Calculated properties

Compound	Symmetry	Method	Q_LSP (−ε′/ε″) at 1550 nm	Optical reflectance for 1550 nm light [%]	1550 nm reflectivity contrast between light polarizations [points]
BaBiSb	#11	r2SCAN meta-GGA	0.00	49	10